We ran BEEF-vdW on Co substituting for Al in AlN (space group F-43m) (6.25% Co) and found that its calculated E<sub>gap</sub> (HOMO-LUMO) is 0.000 eV. We ran TASK on a neutral Ge vacancy (site 1 of 10) in Ge5Si2 (space group R3m) (42-atom cell) and found that its calculated E<sub>gap</sub> (HOMO-LUMO) is 0.000 eV. When Ga substituting for Pb (next to 4 S and 2 Se) in PbSnSSe (space group P2/m) (1 in 8) is calculated with HSE06, the calculated E<sub>gap</sub> (HOMO-LUMO) is 0.000 eV. When triclinic CuO<sub>4</sub>W is calculated with SOGGA (remark: not the ground state), the calculated E<sub>gap</sub> (HOMO-LUMO) is 0.000 eV. We ran PBEsol on Se substituting for Te (next to 1 Cd and 3 Mg) in Mg3Cd3S4Te2 (space group P3m1) (1 in 8) and found that its calculated E<sub>gap</sub> (HOMO-LUMO) is 0.035 eV. When the neutral rhodium self-interstitial (Rh<sub>i</sub>) in cubic AsRhZr (space group F-43m) (24 atoms/cell) is calculated with HSE06, the calculated E<sub>gap</sub> (HOMO-LUMO) is 0.470 eV, the total magnetization of the cell is 1 μ_B and the maximum site-projected spin moment is 0.595 μ_B. We ran r2SCAN on a neutral Sb vacancy (site 3 of 5) in In3Ga4As2Sb5 (space group P1) (28-atom cell) and found that its calculated E<sub>gap</sub> (HOMO-LUMO) is 0.000 eV. We ran DSH on a bismuth-for-selenium substitution (Bi<sub>Se</sub>) in monoclinic AlISe (space group C2/m) (1/12 substitution) and found that its calculated E<sub>gap</sub> (HOMO-LUMO) is 2.044 eV, its total magnetization of the cell is 1 μ_B and its maximum site-projected spin moment is 0.332 μ_B. We ran HSE06 on a copper-for-lead substitution (Cu<sub>Pb</sub>) in tetragonal OPb (space group I4/m) (1/12 substitution) and found that its calculated E<sub>gap</sub> (HOMO-LUMO) is 2.059 eV, its total magnetization of the cell is 1 μ_B and its maximum site-projected spin moment is 0.708 μ_B. When an arsenic-for-selenium substitution (As<sub>Se</sub>) (site 2 of 3) in monoclinic Cs<sub>2</sub>MnP<sub>2</sub>Se<sub>6</sub> (space group P2<sub>1</sub>/c) (8.33% As-doped) is calculated with mTASK, the calculated E<sub>gap</sub> (HOMO-LUMO) is 0.871 eV. When a neutral phosphorus vacancy (V<sub>P</sub>) (next to 3 Al and 1 In) in rhombohedral AlInPSb (space group R3m) (32 atoms/cell) is calculated with r2SCANh, the calculated E<sub>gap</sub> (HOMO-LUMO) is 0.000 eV. We ran PBEsol on a lithium-for-cadmium substitution (Li<sub>Cd</sub>) in cubic CdSe (space group Fm-3m) (12.5% Li-doped) and found that its calculated E<sub>gap</sub> (HOMO-LUMO) is 0.000 eV. When Ge substituting for P (site 1 of 3) in Al2B6N5P3 (space group P3m1) (8.33% Ge) is calculated with HSE06, the calculated E<sub>gap</sub> (HOMO-LUMO) is 0.000 eV. When an arsenic-for-silicon substitution (As<sub>Si</sub>) (site 9 of 10) in trigonal GeSi<sub>10</sub>Sn (space group P3m1) (1/40 substitution) is calculated with HSE06, the calculated E<sub>gap</sub> (HOMO-LUMO) is 0.000 eV. When a tungsten-for-magnesium substitution (W<sub>Mg</sub>) in trirutile Bi<sub>2</sub>MgO<sub>6</sub> (1/4 substitution) is calculated with r2SCAN, the calculated E<sub>gap</sub> (HOMO-LUMO) is 0.000 eV. When a neutral Ga-on-Se antisite (site 3 of 3) in In3GaTeSe3 (space group Pmn21) (32-atom cell) is calculated with r2SCAN+D3(BJ) (remark: doubtful: the moment doesn't fit the electron count, so bands are partly filled on this k-mesh), the calculated E<sub>gap</sub> (HOMO-LUMO) is 0.000 eV. We ran PBEsol on the neutral aluminum self-interstitial (Al<sub>i</sub>) in tetragonal Al<sub>4</sub>InSb<sub>5</sub> (space group I-4m2) (30 atoms/cell) and found that its calculated E<sub>gap</sub> (HOMO-LUMO) is 0.000 eV. When a neutral Mn vacancy (site 2 of 2) in Rb2Mn3S4 (space group Ibam) (36-atom cell) is calculated with PBEsol (remark: not the ground state; doubtful: it relaxed to a cell whose proportions differ from the given one's by over 8%), the calculated E<sub>gap</sub> (HOMO-LUMO) is 0.000 eV. We ran BEEF-vdW on a neutral interstitial boron atom (B<sub>i</sub>) in orthorhombic AsCaMn<sub>2</sub>N (space group Cmcm) (30 atoms/cell) and found that its calculated E<sub>gap</sub> (HOMO-LUMO) is 0.000 eV. When Sb substituting for Se in MgCd5S5Se (space group P3m1) (1 in 4) is calculated with DSH, the calculated E<sub>gap</sub> (HOMO-LUMO) is 0.000 eV. When Hg substituting for Ga (site 1 of 3) in InGa3Te3Se (space group P3m1) (1 in 12) is calculated with LDA, the calculated E<sub>gap</sub> (HOMO-LUMO) is 0.000 eV. We ran r2SCAN+D4 on Tl substituting for Hg (site 3 of 4) in CdHg2Te3 (space group Pm) (1 in 8) and found that its calculated E<sub>gap</sub> (HOMO-LUMO) is 0.000 eV. When an iron-for-cobalt substitution (Fe<sub>Co</sub>) (site 2 of 2) in monoclinic Cl<sub>2</sub>Co<sub>3</sub>O<sub>10</sub>Se<sub>4</sub> (space group C2/m) (1/6 substitution) is calculated with HSE06, the calculated E<sub>gap</sub> (HOMO-LUMO) is 2.963 eV, the total magnetization of the cell is 19 μ_B and the maximum site-projected spin moment is 3.678 μ_B. When a silicon-for-phosphorus substitution (Si<sub>P</sub>) (next to 1 Nb and 5 Ta) in monoclinic NbP<sub>2</sub>Ta (space group Pc) (1/16 substitution) is calculated with HSE06, the calculated E<sub>gap</sub> (HOMO-LUMO) is 0.000 eV. When Pb substituting for In (site 1 of 2) in ZnIn2MnO6 (space group R3) (1 in 8) is calculated with evGW@r2SCAN, the calculated E<sub>gap</sub> (HOMO-LUMO) is 1.541 eV. When a zinc-for-palladium substitution (Zn<sub>Pd</sub>) in orthorhombic PdSiTi (space group Pnma) (12.5% Zn-doped) is calculated with r2SCAN, the calculated E<sub>gap</sub> (HOMO-LUMO) is 0.000 eV. We ran HSE06 on a vanadium-for-titanium substitution in cubic Ba<sub>2</sub>O<sub>6</sub>TiZr (space group Fm-3m) (1/4 substitution) and found that its calculated E<sub>gap</sub> (HOMO-LUMO) is 2.066 eV, its total magnetization of the cell is 1 μ_B and its maximum site-projected spin moment is 0.976 μ_B. When monoclinic As<sub>3</sub>Ga<sub>3</sub>InSb (space group Pm) is calculated with M06-SX (remark: doubtful), the calculated E<sub>gap</sub> (HOMO-LUMO) is 0.164 eV. When a neutral nitrogen vacancy (V<sub>N</sub>) (site 2 of 4) in monoclinic Al<sub>3</sub>Ga<sub>5</sub>N<sub>4</sub>P<sub>4</sub> (space group Pm) (32 atoms/cell) is calculated with HSE06, the calculated E<sub>gap</sub> (HOMO-LUMO) is 0.000 eV. We ran rev-vdW-DF2 on a mercury-for-aluminum substitution (Hg<sub>Al</sub>) (site 1 of 2) in monoclinic Al<sub>2</sub>Ga<sub>3</sub>N<sub>4</sub>P (space group Cm) (1/6 substitution) and found that its calculated E<sub>gap</sub> (HOMO-LUMO) is 0.000 eV. We ran HISS on a neutral selenium vacancy (V<sub>Se</sub>) in orthorhombic Pb<sub>4</sub>S<sub>3</sub>Se (space group Pmm2) (32 atoms/cell) and found that its calculated E<sub>gap</sub> (HOMO-LUMO) is 0.000 eV. When the neutral cesium self-interstitial (Cs<sub>i</sub>) in trigonal Cs<sub>2</sub>IrO<sub>6</sub>Pd (space group P-3m1) (30 atoms/cell) is calculated with HSE12s (remark: not the ground state; doubtful: the cell's symmetry or starting geometry may have kept it from a lower structure), the calculated E<sub>gap</sub> (HOMO-LUMO) is 0.017 eV.